Simulation summary

| Crystal | Space group | Method | Result |
|---|---|---|---|
| IrPd$_3$Ga$_4$ | R3 | r²SCAN | field gradient Vzz (Ir) 1.48 ×10²¹ V/m²; field gradient's asymmetry (Ir) 0.00; quadrupole coupling size (Ir) 29.2 MHz; highest NQR line (Ir) 14.6 MHz |
| Pd2PtZn3 | P4/mmm | r²SCAN | field gradient Vzz (Pt) 14.5 ×10²¹ V/m²; field gradient's asymmetry (Pt) 0.00 |
| Ir3Si7 | Im-3m | r²SCAN | field gradient Vzz (Ir) -1.03 ×10²¹ V/m²; field gradient's asymmetry (Ir) 0.00; quadrupole coupling size (Ir) 20.3 MHz; highest NQR line (Ir) 10.1 MHz |
| Ti$_2$Co$_2$RhIrSi$_2$ | P-4m2 | r²SCAN | field gradient Vzz (Ir) -0.16 ×10²¹ V/m²; field gradient's asymmetry (Ir) 0.00; quadrupole coupling size (Ir) 3.09 MHz; highest NQR line (Ir) 1.54 MHz |
| Sc$_5$Pd$_4$Au | P4/mmm | r²SCAN | field gradient Vzz (Au) -1.31 ×10²¹ V/m²; field gradient's asymmetry (Au) 0.00; quadrupole coupling size (Au) 17.3 MHz; highest NQR line (Au) 8.66 MHz |
| Sr$_6$PtAu$_2$ | Pnnm | r²SCAN | field gradient Vzz (Pt) -2.86 ×10²¹ V/m²; field gradient's asymmetry (Pt) 0.29; field gradient Vzz (Au) 4.59 ×10²¹ V/m²; field gradient's asymmetry (Au) 0.47; quadrupole coupling size (Au) 60.7 MHz; highest NQR line (Au) 31.5 MHz |
| Tc$_6$PdPt | P-6m2 | r²SCAN | field gradient Vzz (Pt) -3.05 ×10²¹ V/m²; field gradient's asymmetry (Pt) 0.00 |
| monoclinic Ba₆AgN₂ | C2/m | r2SCAN+rVV10 | field gradient Vzz (Ag) -5.87 ×10²¹ V/m²; field gradient's asymmetry (Ag) 0.64; field gradient Vzz (N) 1.13 ×10²¹ V/m²; field gradient's asymmetry (N) 0.92; quadrupole coupling size (N) 0.558 MHz; highest NQR line (N) 0.547 MHz |
| SrAuScSe$_3$ | P2$_1$/m | r²SCAN | field gradient Vzz (Au) 17.3 ×10²¹ V/m²; field gradient's asymmetry (Au) 0.08 |
| SrScPt$_2$Zn$_2$ | P-3m1 | r²SCAN | field gradient Vzz (Pt) 13.5 ×10²¹ V/m²; field gradient's asymmetry (Pt) 0.00 |
| Fe3Ni4Ir | C2/m | r²SCAN | field gradient Vzz (Ir) 4.99 ×10²¹ V/m²; field gradient's asymmetry (Ir) 0.68; quadrupole coupling size (Ir) 98.5 MHz; highest NQR line (Ir) 52.9 MHz |
| TaNiIr | C2/m | r²SCAN | field gradient Vzz (Ir) 5.25 ×10²¹ V/m²; field gradient's asymmetry (Ir) 0.64 |
| CuAuS4 | P2/c | r²SCAN | field gradient Vzz (Au) 26.5 ×10²¹ V/m²; field gradient's asymmetry (Au) 0.40 |
| Ni$_2$PdPt | Cmmm | r²SCAN | field gradient Vzz (Pd) 0.92 ×10²¹ V/m² |
| TiNi$_2$Au | Pmmn | r²SCAN | field gradient Vzz (Au) 18.5 ×10²¹ V/m²; field gradient's asymmetry (Au) 0.27; quadrupole coupling size (Au) 244 MHz; highest NQR line (Au) 124 MHz |
| BaMgIrAl2 | P4/mmm | r²SCAN | field gradient Vzz (Ir) 4.42 ×10²¹ V/m²; field gradient's asymmetry (Ir) 0.00; quadrupole coupling size (Ir) 87.2 MHz; highest NQR line (Ir) 43.6 MHz |
| Ca5Pt2 | C2/c | r²SCAN | field gradient Vzz (Pt) 8.55 ×10²¹ V/m²; field gradient's asymmetry (Pt) 0.50 |
| Ca$_2$CuAu | Amm2 | r²SCAN | field gradient Vzz (Au) 15.7 ×10²¹ V/m²; field gradient's asymmetry (Au) 0.71 |
| Pt3In8Ga | Pm-3m | r²SCAN | field gradient Vzz (Pt) -2.05 ×10²¹ V/m²; field gradient's asymmetry (Pt) 0.00 |
| Pt$_2$TlSn | Pmmn | r²SCAN | field gradient Vzz (Pt) -29.6 ×10²¹ V/m²; field gradient's asymmetry (Pt) 0.07 |
| Y$_3$Mg$_3$PtSi$_2$ | P-62m | r²SCAN | field gradient Vzz (Pt) 15.2 ×10²¹ V/m²; field gradient's asymmetry (Pt) 0.00 |
| BaY$_3$Ru | Pmma | r²SCAN | field gradient Vzz (Ba) 3.09 ×10²¹ V/m²; field gradient's asymmetry (Ba) 0.80; quadrupole coupling size (Ba) 17.6 MHz; highest NQR line (Ba) 9.70 MHz; field gradient Vzz (Ru) -9.92 ×10²¹ V/m²; field gradient's asymmetry (Ru) 0.37 |
| CaIr$_4$Sn$_6$ | I-42m | r²SCAN | field gradient Vzz (Ir) 6.37 ×10²¹ V/m²; field gradient's asymmetry (Ir) 0.83 |
| Fe$_5$Ni$_2$Pt | I4/mmm | r²SCAN | field gradient Vzz (Pt) 1.98 ×10²¹ V/m²; field gradient's asymmetry (Pt) 0.00 |
| BaPtSnSi$_2$ | I4mm | r²SCAN | field gradient Vzz (Pt) 5.06 ×10²¹ V/m²; field gradient's asymmetry (Pt) 0.00 |
| BaRhAuSb$_2$ | P4/nmm | r2SCAN+rVV10 | field gradient Vzz (Au) -9.04 ×10²¹ V/m²; field gradient's asymmetry (Au) 0.00; quadrupole coupling size (Au) 120 MHz; highest NQR line (Au) 59.8 MHz |
| VNiIrGa | I-4m2 | r²SCAN | field gradient Vzz (Ir) -3.34 ×10²¹ V/m²; field gradient's asymmetry (Ir) 0.00; quadrupole coupling size (Ir) 65.8 MHz; highest NQR line (Ir) 32.9 MHz |
| Y$_2$PtSi$_3$ | Imm2 | r²SCAN | field gradient Vzz (Pt) 29.5 ×10²¹ V/m²; field gradient's asymmetry (Pt) 0.14 |
| Ti$_2$IrAu | P4/mmm | r²SCAN | field gradient Vzz (Ir) 2.45 ×10²¹ V/m²; field gradient's asymmetry (Ir) 0.00 |
| Y$_3$PtSi$_3$ | C2/m | r²SCAN | field gradient Vzz (Pt) 23.4 ×10²¹ V/m²; field gradient's asymmetry (Pt) 0.33 |
| Sr$_2$Pt$_2$Au | Immm | r²SCAN | field gradient Vzz (Au) 31.9 ×10²¹ V/m²; field gradient's asymmetry (Au) 0.81; quadrupole coupling size (Au) 422 MHz; highest NQR line (Au) 232 MHz |
| La$_2$AuAl$_2$ | C2/m | r²SCAN | field gradient Vzz (Au) 14.5 ×10²¹ V/m²; field gradient's asymmetry (Au) 0.42; quadrupole coupling size (Au) 192 MHz; highest NQR line (Au) 98.6 MHz |